rVV10 predicts that As substituting for Se in NbSn3S7Se (P3m1) (1 in 4) has a density of states within about 0.4 eV of the Fermi level of 0.225 states/eV per atom.